Calculated properties

GaLuRb2Cl6 [R-3] | HSE06 (remark: doubtful) | hole effective mass (harmonic mean over directions) 0.931 m_0
AsNO [Cc] | r2SCAN (remark: without LO-TO splitting) | top zone-centre optical mode 1003 cm^-1
Au3TaTe4 [P-43m] | r2SCAN | calculated direct band gap 1.529 eV
HfAgZn4 [P4/mmm] | N12 | min. optical phonon freq. at Γ (imag. as negative) 74.99 cm^-1
RhPt5 [Cmmm], +3% biaxial strain in the (010) plane | r2SCAN | lattice parameter a 4.031 Å | lattice constant b 11.29 Å | cell parameter along the c axis 4.037 Å | mass density 19.50 g/cm3 | nearest-neighbor distance averaged over all atoms 2.745 Å | distance from platinum to the closest atom in its first coordination shell 2.745 Å
CsCl-type InPd, +1.5% uniaxial strain along [111] | HSE06 | min. optical phonon freq. at Γ (imag. as negative) 125.3 cm^-1
SnGe8Si3 [P3m1] | optB88-vdW | formation energy from the elements 0.1 eV per atom
CsLi2Sb [R-3m] | PBEsol | formation energy from the elements -0.6 eV per atom